Simulation summary

With HSE06 hybrid DFT, we obtain for the point defect Nb_Zn in MgZn7Se8 (F-43m, No. 216) (alloy with ordered site occupancy, 4b crystallographic site with 4 adjacent selenium atoms, 2.47 Å away on average) a shortest Nb–Se bond length, q = +3 of 2.41 Å, a displacement of Nb from the lattice site in charge state +3 of 0.04 Å, a shortest Nb–Se bond length, q = +2 of 2.49 Å, a displacement of Nb from the lattice site in charge state +2 of 0.04 Å, a shortest Nb–Se bond length, q = +1 of 2.55 Å and a displacement of Nb from the lattice site in charge state +1 of 0.03 Å.